When Ti4O [No. 221] is calculated with r2SCAN, the E_f is -1.2 eV per atom.
We ran r2SCAN on a neutral Se vacancy in Na6Si2Se7 [C2/c] and found that its vacancy-induced change in total magnetic moment is 0.00 μ_B.
We ran r2SCAN on an AlVO3(11-23) slab [No. 148] and found that its specific surface energy is 1.7 J m-2.
We ran HSE06 on NaBiTe2 [No. 166] and found that its theoretical band gap is 1.6 eV.
When Mg3Nb4O12F2 [R-3m] is calculated with r2SCAN, the magnetic moment per atom is 0.0 μ_B/atom.
When ZrTi4N [No. 15] is calculated with PBEsol, the cell volume per atom is 16 Å3/atom.
When a WFe2(10-12) slab [No. 194] is calculated with r2SCAN, the specific surface energy is 2.9 J m-2.
We ran HSE06+D3 on AlAsO3 [No. 148] and found that its theoretical band gap is 5.1 eV.
We ran the study of doping limits (r2SCAN+rVV10, against HSE06's band edges) on TeSe [No. 152] and found that its p-type doping limit above the VBM is -0.43 eV.
When TiP-type HfAs [No. 194] is calculated with r2SCAN, the ρ_calc is 10.65 g/cm^3, the formation energy ΔE_cp relative to the most competing phases is -192 meV atom⁻¹, the E_coh per atom is 5.77 eV per atom and the electronic density of states at the Fermi level N(E_F) is 0.29 per eV per atom.
We ran r2SCAN on Bi2RuO6 [No. 136] and found that its ρ_calc is 8.20 g/cm^3, its formation energy ΔE_cp relative to the most competing phases is 67 meV atom⁻¹, its E_coh per atom is 4.20 eV per atom and its electronic density of states at the Fermi level N(E_F) is 0.21 per eV per atom.
When Ca4ZrN4 [P-1] is calculated with DD-r2SCANH with spin-orbit coupling, the theoretical band gap is 2.7 eV.
When Sc4C3 [I-43d] (anion: C) is calculated with r2SCAN, the energy change on hydrolysis to give CH4 is -4.17 eV per H₂O.
We ran r2SCAN on La3Ge5 [No. 43] and found that its E_f is -0.9 eV per atom.
We ran r2SCANh on Ca15PbGe16O48 [No. 8] and found that its E_f is -2.4 eV per atom.
When a neutral bismuth vacancy in AgBiCl4 [No. 13] is calculated with r2SCAN, the vacancy-induced change in total magnetic moment is 1.06 μ_B.